First-principles data

Crystal; Space group; Case; Theory; net Bader charge on N in the ground state [e]; Δq_Bader(N) relative to the pristine bulk [e]
wurtzite GaN; P63mc; B on Ga's site next to Zn on Ga's site, charge -1, atom: N with 1 B at 1.59 Å, 2 Ga at 1.96 to 1.97 Å and 1 Zn at 2.08 Å, 1.6 Å from the defect; r2SCAN; -1.76; -0.15